Calculated properties

With r2SCAN, we obtain for Cs3Na6SbAs2O12 (space group I222) (shear strain of +1.5% between the [010] and [001] directions) an average distance from each atom to its closest neighbor of 2.062 Å, a shortest center-to-vertex distance in the As coordination polyhedron of 1.709 Å and a maximum first-shell As–neighbour separation r_max of 1.713 Å. Calculations on Sc4O3 (space group I4/mmm) (same cell size and shape as Y4O3) with WC yield a DOS near E_F (about ±0.2 eV) of 0.821 states/eV per atom. With r2SCAN, we obtain for Co6HfZr2Si6 (space group C2/m) (shear strain of +3.6% between the [010] and [001] directions) a DOS near E_F (about ±0.4 eV) of 0.505 states/eV per atom, an E_strained − E_unstrained of 7.905 meV atom⁻¹ and a shear stress of 5.343 GPa. Calculations on Na2O (space group Fd-3m) (ε_biax = +2% in the (111) plane, all other strains zero) with HSE06 yield a calculated band-gap energy of 2.26 eV. With HSE06, we obtain for TiIrCuIn (space group F-43m) (same cell size and shape as ZrIrCuIn) a DOS near E_F (about ±0.2 eV) of 0.661 states/eV per atom and a mean Fermi velocity ⟨v_F⟩ of 3.872 10⁵ m/s. Calculations on HfNbCS (space group P3m1) with r2SCAN yield a formation energy of -1.27 eV per atom. With MACE-MPA-0 (machine-learned potential), we obtain for PdPtFe6 (space group P-6m2) an elastic constant C44 of 30.69 GPa, a Poisson's ratio (Voigt–Reuss–Hill average) of 0.390, a v_L (polycrystal) of 4.309 km s⁻¹, a v_t (polycrystal) of 1.831 km s⁻¹ and a Debye temperature derived from elastic moduli of 261.4 K. With GFN1-xTB (tight binding), we obtain for ZrSi3CGe3 (space group P3m1) a V/N of 20.9 Å^3/atom.